* BaO6Sr2W (space group C2/m, No. 12): DFT-r2SCAN (remark: doubtful: the cell and its end members may not have kept one structure) mixing energy relative to Ba3WO6 and Sr3WO6 in the C2/m structure 61.59 meV/atom